Formula  Space group  Case  Functional  Remark  Lowest barrier to long-range interstitial Cu migration with the HSE06 hybrid functional [eV]
powellite (calcium molybdenum oxide)  -  -  HSE06 (on a learned potential's structures, which DFT didn't relax again where its forces were small, with any size correction from that potential's own relaxations, and in HSE06's lattice)  -  1.046
CaV2O6  C2/m  -  a search for hops corrected in HSE06 (with a learned potential, which alone relaxed some or all structures)  here with no correction for the supercell's size  0.335
LiCrSi₂O₆ pyroxene  C2/c, #15  -  HSE06 (on a learned potential's structures, which DFT didn't relax again where its forces were small, with any size correction from that potential's own relaxations, and in HSE06's lattice)  -  0.789
Sc3AlO6  R-3  ion: Cu, by: interstitial, directions: 1  a search for hops corrected in HSE06 (with a learned potential, which alone relaxed some or all structures)  -  1.373
MnWO4  P2/c  -  HSE06 (on a learned potential's structures, which DFT didn't relax again where its forces were small, with any size correction from that potential's own relaxations, and in HSE06's lattice)  -  0.211
BaSi₄O₉  P321, #150  -  a search for hops corrected in HSE06 (with a learned potential, which alone relaxed some or all structures)  -  1.311
CaSnO3  Pnma  ion: Cu, by: interstitial, directions: 1  a search for hops corrected in HSE06 (with a learned potential, which alone relaxed some or all structures)  -  0.525
Mg₂TiO₂(BO₃)  Pbam, #55  -  a search for hops corrected in HSE06 (with a learned potential, which alone relaxed some or all structures)  -  0.71
scandium molybdenum nitride Sc₃MoN₄  P2/c, #13  -  HSE06 (on a learned potential's structures, which DFT didn't relax again where its forces were small, with any size correction from that potential's own relaxations, and in HSE06's lattice)  here with no correction for the supercell's size  1.032
Sr₂MnSi₂O₇ melilite  -  -  HSE06 (on a learned potential's structures, which DFT didn't relax again where its forces were small, with any size correction from that potential's own relaxations, and in HSE06's lattice)  here with no correction for the supercell's size  0.97
In₂(CN₂)₃  R3̄c, #167  ion: Cu, by: interstitial, directions: 1  a search for hops corrected in HSE06 (with a learned potential, which alone relaxed some or all structures)  -  1.263
barium lead oxide Ba₂PbO₃  P2₁/c, #14  ion: Cu, by: interstitial, directions: 1  a search for hops corrected in HSE06 (with a learned potential, which alone relaxed some or all structures)  here with no correction for the supercell's size  0.974
gallium aluminum oxide Ga₄Al₂O₉  P3̄c1, #165  -  HSE06 (on a learned potential's structures, which DFT didn't relax again where its forces were small, with any size correction from that potential's own relaxations, and in HSE06's lattice)  -  1.25
NdSbO4  C2/c  -  HSE06 (on a learned potential's structures, which DFT didn't relax again where its forces were small, with any size correction from that potential's own relaxations, and in HSE06's lattice)  -  0.5
gadolinium yttrium oxide Gd₃YO₆  Ia3̄, #206  ion: Cu, by: interstitial, directions: 1  HSE06 (on a learned potential's structures, which DFT didn't relax again where its forces were small, with any size correction from that potential's own relaxations, and in HSE06's lattice)  here with no correction for the supercell's size  0.982
B4 zinc(II) oxide  -  -  a search for hops corrected in HSE06 (with a learned potential, which alone relaxed some or all structures)  -  0.344